DFT results

WC run on Pt1 Sc6 Te2 (space group No. 189) (remark: doubtful: it includes the strain energy of another functional's geometry) finished: heat of formation = -0.91 eV per atom
HSEsol run on C1 F3 I1 (space group No. 36), (010) in-plane biaxial strain of -1.5% finished: calculated band gap = 4.60 eV
r2SCAN+D4 run on C₁₀H₉ClN₂O (space group No. 2) finished: calculated band gap = 3.33 eV
GW (G0W0@PBEsol) run on LaCuO3 (space group Pm-3m), at 16 GPa finished: calculated band gap = 0.00 eV
GGA-PBEsol run on Pd5 Te1 V1 (space group No. 123), +0.75% strain applied along the [001] axis finished: V/N = 16.4 Å³/atom
AM05 run on Bi1 Sn2 Sr2 (space group No. 65) (remark: doubtful: it includes the strain energy of another functional's geometry) finished: heat of formation = -0.60 eV per atom
r2SCAN meta-GGA run on NbNi2Ag3Al2 (space group P3m1) finished: V/N = 15.4 Å³/atom
GGA-PBEsol run on Cu1 In2 Pd6 (space group No. 12) finished: V/N = 15.3 Å³/atom